Calculated properties

Zn(ClO4)2 (P21/c) by r2SCAN+rVV10 (remark: without LO-TO splitting) → highest optical phonon frequency at Γ 1280 cm⁻¹
Cu3PdTaTe4 (P-43m), temperature: 300, bands: hse06, carriers: electrons, doping: 19 by derived from HSE06 and from r2SCAN's bands fitted to HSE06's (with spin-orbit coupling) → calculated SOC-corrected band gap 1.45 eV
FeGeSe2 (Pc) by DFT (r2SCAN) → average volume per atom 24.1 Å³ per atom
HoKO6Ti2 (Pmn2_1) by hybrid DFT (HSE06) (remark: 4f levels left out) → calculated bandgap energy 3.90 eV
Li3NaO4Si (I4/m) by DFT (r2SCAN) → net magnetization 0.00 μB per atom
GeSSeSr (P2_1/c) by hybrid DFT (HSE06) → calculated bandgap energy 2.18 eV
AlB4Cr4 (Immm) by PBEsol, Reuss's bound at 300 K → PBEsol-calculated K_Reuss at room temperature 258.4 GPa
AuK3Te2 (R-3c) by hybrid DFT (HSE06) → calculated E_g (direct) 3.20 eV
demicheleite-(I) (BiSI) (Pnma) by r2SCAN+rVV10 → theoretical density 6.41 g/cm^3, decomposition energy (negative if stable) 53 meV per atom, cohesion energy 2.81 eV per atom; vs experiment: density = 6.87 g/cm³ (298 K, X-ray)
C2CsO2 (C2/m) by DFT (r2SCAN) → net magnetization 0.00 μB per atom
palladium(II) selenite (C2/m) by derived from perturbation theory for the dielectric response (r2SCAN) → in-plane optical anisotropy Δn 0.304
Tl3(TeO3)F (R3) by DFT (r2SCAN) → net magnetization 0.00 μB per atom
H4K3Na (R-3m) by r2SCAN+rVV10 → ΔH_f -0.28 eV per atom
BeSbZr (P6_3/mmc) by DFT (r2SCAN) → net magnetization 0.00 μB per atom
CdPb6Sr (Fm-3m) by DFT (PBE) → net magnetization 0.00 μB per atom
Ca5GaZn4 (P4/mmm) by r2SCAN, for the best-conducting or the mean polarisation → lowest plasmon excitation energy (polarization-averaged or polarized along the best-conducting direction) 11.45 eV